Computed values

We ran PBEsol on indium gallium aluminum antimonide (In2GaAl2Sb5) (Imm2) (remark: doubtful: it includes the strain energy of another functional's geometry) and found that its formation energy is -0.1 eV/atom.

When Ga3As2N (Cmc2_1) is calculated with LDA, the formation energy is -0.4 eV/atom.

We ran PBE+D3(BJ) on skippenite (Bi2Se2Te) (R-3m) and found that its formation energy is -0.3 eV/atom. Experimentally, it has a formation enthalpy of -128 kJ/mol.

When Si2CGe (R3m) is calculated with revPBE+D3(BJ) (remark: doubtful: it includes the strain energy of another functional's geometry), the formation energy is 0.3 eV/atom.

We ran r²SCAN on SnGeSi10 (Cm) and found that its formation energy is 0.1 eV/atom.

We ran PBEsol on titanium vanadium manganese boride (Ti3VMn4B4) (Amm2) and found that its formation energy is -0.5 eV/atom.

When Hf5Se6Te4 (P3m1) is calculated with r2SCAN+rVV10 (remark: doubtful: it includes the strain energy of another functional's geometry), the formation energy is -1.3 eV/atom.

We ran PET-OMat-S+D3(BJ) (machine-learned potential) on a 2D sheet of aluminum indium gallium selenide (AlInGa4Se6) and found that its formation energy is -0.5 eV/atom.

We ran PET-OMAD-S+D3(BJ) (machine-learned potential) on I-WCu2S4 (I-42m) and found that its formation energy is -0.5 eV/atom.

When zirconium tantalum aluminum carbide (ZrTaAlC) (P-3m1) is calculated with PET-OMAD-S (machine-learned potential), the formation energy is -0.6 eV/atom.

When Cd2HgS2Se (P3m1) is calculated with PET-OMat-S (machine-learned potential), the formation energy is -0.5 eV/atom.

We ran r²SCAN on intermetallic SrMg3 (P6_3/mmc) and found that its formation energy is 0.0 eV/atom.